According to HSE06, substitutional W on the Zr site in m-ZrO2 (charge +1, spin 1/2, about C1 symmetry, nucleus: O with 1 W at 2.09 Å and 3 Zr at 2.20 to 2.32 Å, 2.09 Å from the atom with the most spin) has an isotropic ¹⁷O hyperfine coupling a of 0.06 MHz, an axial ¹⁷O hyperfine coupling b (A∥ = a + 2b) of -5.74 MHz, a quadrupole coupling eQVzz/h of ¹⁷O of -2.73 MHz, a field-gradient asymmetry η of 0.17, a net spin on the atom (in its Voronoi cell) of 0.041 electrons and a net p spin on the atom (in its PAW sphere) of 0.014 electrons.
At the DD-PBE0 on HSE06 geometries level, the N–Ba complex (N_O–Ba_Hf) in m-HfO2 (charge +2, spin 1/2, on the O site with 3 Hf at a mean 2.08 Å, about C1 symmetry, nucleus: O with 3 Hf at 2.10 to 2.16 Å, 2.65 Å from the atom with the most spin) shows an isotropic ¹⁷O hyperfine coupling a of -3.00 MHz, an axial ¹⁷O hyperfine coupling b (A∥ = a + 2b) of -2.84 MHz, a quadrupole coupling eQVzz/h of ¹⁷O of 1.16 MHz and a net spin on the atom (in its Voronoi cell) of 0.016 electrons.